compound; symmetry; method; remark; energy of mixing from Tl2TaSBr5 and Rb2TaSBr5 in the I4mm structure [meV/atom]
RbTlTaSBr5; Imm2; TPSS; doubtful: it includes the strain energy of another functional's geometry; 2.139